formula, symmetry, system, method, result, expt.
chalcopyrite AgAlS2, -, -, r2SCAN meta-GGA, a 5.724 Å; c 10.34 Å, "a = 5.707, c = 10.28 Å (chalcopyrite, 298 K)"
C40 CrSi2, P6222, "Cd substituting for Si, 1 in 18", r2SCAN meta-GGA, a 4.434 Å; c 6.334 Å; average distance from the dopant site to its 10 nearest neighbors 2.602 Å; ΔV/V (per-atom volumes) 3.442 %, -